With PET-MAD-S 1.6 (machine-learned potential), we obtain for a neutral P vacancy (site 2 of 3) in Al6N2P3As (Cm) (36-atom cell, from the pure elements) a formation energy of 3.39 eV.